First-principles data

formula; symmetry; theory; result
monoclinic CdMgSTe3Zn2; Pm, monoclinic; DFT-HSE06; calculated E_gap 1.74 eV
V2MoAu; P4/mmm; AM05; volume per atom 14.5 A^3/atom